Simulation summary

[HSE] Rb2TiF4Cl2 in C2/m: lattice constant a = 12.55 Å, lattice constant b = 6.144 Å, lattice constant c = 5.225 Å, density = 3.019 g/cm³, mean distance to the nearest neighbour = 2.218 Å, β of the conventional cell = 92.90 °
[HSE] hexagonal Ag5Au in P-62m: calculated band gap = 0.00 eV
[GGA-PBEsol] tetragonal Zn3MgTe4 in P-4m2: lowest optical phonon at the zone centre (negative if imaginary) = 40.38 cm⁻¹, mean electronic relative permittivity = 8.050, long-wavelength refractive index (mean over directions) = 2.837
[optB88-vdW] rhombohedral CuAuBa2 in R3m: density of states within about 0.2 eV of the Fermi level = 0.625 states/eV per atom, mean Fermi velocity = 3.663 10⁵ m/s, shear modulus (Hill average) = 8.49 GPa, Young's modulus (Hill average) = 22.28 GPa, elastic constant C11 = 44.73 GPa, elastic constant C12 = 19.51 GPa
[MACE-MPA-0 (machine-learned potential)] MgFeO2 in I41/amd (remark: doubtful: it relaxed to a cell whose proportions differ from the given one's by over 8%): lowest optical phonon at the zone centre (negative if imaginary) = 135.4 cm⁻¹
[HSE] orthorhombic HgZn2S3 in I212121: formation energy = -0.55 eV/atom
[PBEsol+U] orthorhombic Zn3Mg2S4Se in Imm2: calculated band gap = 2.33 eV
[r²SCAN] hexagonal Ti3Si5 in P-62m, at the lattice parameters of Sc3Si5: density of states within about 0.2 eV of the Fermi level = 0.739 states/eV per atom